First-principles data

Task: estimate the r²SCAN+D3(BJ) result for trigonal SnHf2S2Se4 (P3m1) (uniaxial [11-20] strain of +2%, laterally clamped).
Answer: average nearest-neighbor distance 2.622 Å, minimum first-shell distance around Se 2.660 Å and longest Se–neighbour distance in the first coordination sphere 2.699 Å